DFT results

Crystal  Symmetry  Case  Theory  Remark  Result
Cd4Hg3S6Se  R3m  -  PET-MAD-S 1.6 (machine-learned potential)  -  volume 26.2 Å³ per atom
C4H7I2NS2  Cc  at 10 GPa  MS-PBEl  doubtful  mean electron effective mass 2.42 electron masses